First-principles data

am-InGaZnO4, O atom (of a hydroxyl; neighbours Zn at 1.94 Å (which has 4 O), In at 2.14 Å (6 O), Zn at 2.14 Å (5 O); H at 0.986 Å; 0.99 Å from the defect) at interstitial H (charge +1; as a hydroxyl; nearest metals In at 2.4 Å, Zn at 2.5 Å, Zn at 2.6 Å, In at 2.6 Å and Ga at 2.7 Å) by HSE06 ΔSCF on r2SCAN geometries (remark: a learned potential made the glass; without the cell's charged background, about 0.2 eV higher per unit of positive charge) -> O 1s BE shift vs. mean O BE of the defect-free film 1.65 eV